{"compound": "Os3As2S4", "space_group": "P2_1, No. 4", "method": "r2SCAN", "calculated bandgap [eV]": 0.54}
{"compound": "zircon-type LaVO4", "method": "G0W0@r2SCAN (with r2SCAN's spin-orbit coupling added)", "calculated minimum direct band gap (G0W0+SOC) [eV]": 5.26, "calculated G₀W₀+SOC gap difference E_g(direct) − E_g(fundamental) [eV]": 0.05}
{"compound": "BaLa6ThAs7O", "space_group": "P4/mmm, No. 123", "method": "r2SCAN+rVV10", "modulus of rigidity (G) [GPa]": 44, "Young modulus [GPa]": 111}
{"compound": "GaZrTaO6", "space_group": "P321", "method": "r2SCAN", "E_form [eV per atom]": -3.00}
{"compound": "LaPdAsO", "space_group": "R-3m, No. 166", "method": "r2SCAN", "volume per atom [Å³/atom]": 19.2}
{"compound": "Y3Ta12NbO36", "space_group": "P1", "method": "r2SCANh", "calculated bandgap [eV]": 1.76}
{"compound": "ordered BeTe0.75Se0.25", "space_group": "I-42m, No. 121", "system": "start: r²SCAN", "method": "GW (G0W0@r2SCAN)", "calculated bandgap [eV]": 3.37}
{"compound": "Ti2WO7", "space_group": "C2/m", "method": "r2SCAN+U", "volume per atom [Å³/atom]": 12.7}